Computed values

## BaGe2 (P6/mmm, No. 191)
OFR2 results
theoretical energy band gap: 0.0 eV
measured: BaGe2 (orthorhombic, Pnma): band gap 1.0 eV

## CrCu7 (Fm-3m, No. 225), Li replacing Cu (next to 2 Cr and 10 Cu), 1 in 28
PBEsol results
near-Fermi-level density of states (DOS, window half-width ≈ 0.4 eV): 0.388 states/eV per atom
near-EF spin polarization: 0.31 %
net magnetic moment of the simulation cell (spin only): 15.93 μB
largest local spin magnetic moment μ_spin: 3.276 μB

## MgNbCo2 (Fm-3m), (110) surface, 6.3 Å film
PBEsol results
net magnetic moment μ: 0.0 μ_B/atom

## Co2Pt2NiAl, slab model of the (010) surface, about 7 Å thick (on the ordered crystal's own axes), with Cu for the outermost Al
PBEsol results
average nearest-neighbor distance ⟨dNN⟩: 2.473 angstrom
geometric thickness (center to center of the outermost atoms): 5.467 angstrom
distance from a substituted site to the nearest host atom in the film: 2.539 angstrom

## Zr4AuSnC2 (P-6m2), neutral Sn vacancy, 32-atom cell
PBEsol results
near-Fermi-level density of states (DOS, window half-width ≈ 0.4 eV): 0.644 states/eV per atom

## Cr4VTe8 (P-3m1), Ti substituting for Cr (8-fold site), 1 in 8
PET-OMat-S (machine-learned potential) results
substitution energy: -1.4 eV

## chalcopyrite LiAlTe2, Co replacing Al, 1 in 10
r²SCAN+rVV10 results
substitution energy: 2.5 eV

## Mg2CoBr6 (P-31m), sheet, 2 layers
HSE06 results
largest local spin magnetic moment μ_spin: 2.661 μB

## Pd3PtNi6 (Pm, No. 6)
HSE06 results
remark: doubtful: it includes the strain energy of another functional's geometry
alloy formation enthalpy from the Pm parent compounds Pt2Ni3 and Pd2Ni3: 2.701 meV/atom

## Ag3Cu(110) (P4/mmm, No. 123), 4.0 Å film
HSE06 results
remark: doubtful: it includes the strain energy of another functional's geometry
specific surface energy: 0.9 J/m^2

## Cu2GeS2Se (Imm2), (010) surface, 22.4 Å film
HSE06 results
theoretical direct band gap: 0.768 eV

## Cu2CdSiTe4 (Pmn21, No. 31)
SevenNet-l3i5+D3(BJ) (machine-learned potential) results
compression modulus: 54 GPa

## HfZrTiNi4P4 (Pm, No. 6)
r2SCAN results
remark: doubtful: the average over energy may be far from the value at the Fermi level itself, and can even change the other way
near-Fermi-level density of states (DOS, window half-width ≈ 0.4 eV): 0.350 states/eV per atom

## ordered Mg0.5Cd0.5Te(11-20) (R3m, No. 160), 11.4 Å film
HSE12 results
theoretical energy band gap: 2.8 eV

## CrFe2Pd8(100) (C2/m, No. 12), 13.2 Å film
rMS-RPBEl results
remark: not the ground state
net magnetic moment μ: 1.1 μ_B/atom

## Sc2Co6B (Fm-3m, No. 225), neutral B vacancy defect, 36-atom cell
BEEF-vdW results
near-Fermi-level density of states (DOS, window half-width ≈ 0.4 eV): 1.104 states/eV per atom
near-EF spin polarization: -55.88 %
net magnetic moment of the simulation cell (spin only): 19.87 μB
largest local spin magnetic moment μ_spin: 1.262 μB

## Ca3Pd2Ag(110) (P4/mmm, No. 123), 5.0 Å film
HSE06 results
electron work function: 2.6 eV

## ordered Sn0.5Si0.375Ge0.125 (P3m1, No. 156)
MACE-MPA-0 (machine-learned potential) results
formation energy from the elements: 0.1 eV per atom

## BaPtSnGe2 (I4mm, No. 107)
PBEsol results
near-Fermi-level density of states (DOS, window half-width ≈ 0.4 eV): 0.353 states/eV per atom

## Y5Co2Cu (Fmmm), neutral B interstitial, 32-atom cell
PBEsol results
remark: doubtful: it relaxed to a cell whose proportions differ from the given one's by over 8%
near-Fermi-level density of states (DOS, window half-width ≈ 0.4 eV): 1.022 states/eV per atom

## LaRhGa (P-62m)
PET-MAD-S 1.6 (machine-learned potential) results
remark: without LO-TO splitting
ω_max(Γ): 176 cm⁻¹

## KCaAs (P4/nmm, No. 129)
LDA results
theoretical direct band gap: 1.332 eV

## ordered InTe0.25Se0.375S0.375 (Pm, No. 6), neutral S vacancy defect (site 3 of 3), 32-atom cell
DD-r²SCANH results
theoretical widest DOS gap near the Fermi level EF: 0.998 eV
theoretical E_gap (HOMO-LUMO): 0.998 eV

## YbRh2Si2 (I4/mmm, No. 139), Pd replacing Rh, 1 in 10
PBEsol results
substitution energy: 0.6 eV

## NbFeIrAl(110) (F-43m, No. 216), 4.3 Å film
optPBE-vdW results
net magnetic moment μ: 0.3 μ_B/atom

## Y3PdZn2 (P4/mmm, No. 123)
SG4 results
near-Fermi-level density of states (DOS, window half-width ≈ 0.2 eV): 0.698 states/eV per atom

## LaPd9In2 (P4/mmm, No. 123), neutral La-on-In antisite, 24-atom cell, from the pure elements
r²SCAN+SOC results
remark: doubtful: it includes the strain energy of another functional's geometry
formation energy E_f: -1.5 eV

## In4Al2NP5 (Pm, No. 6), Cd replacing Al (site 2 of 2), 1 in 4
LDA results
remark: doubtful: it includes the strain energy of another functional's geometry
substitution energy: 2.0 eV

## wurtzite CdTe (P63mc, No. 186), Co replacing Cd, 1 in 18
r2SCAN results
net magnetic moment of the simulation cell (spin only): 2.992 μB
largest local spin magnetic moment μ_spin: 2.384 μB

## AgSnCl3(10-10) (R-3, No. 148), 4.1 Å film
r2SCAN results
electron affinity (EA): 2.7 eV

## Au3In2Bi2 (C2/m), (001) surface, 17.2 Å film
PBEsol results
specific surface energy: 0.2 J/m^2

## Mo5Cr3N8 (Pmm2, No. 25), neutral interstitial C, 32-atom cell
TM results
near-Fermi-level density of states (DOS, window half-width ≈ 0.4 eV): 0.510 states/eV per atom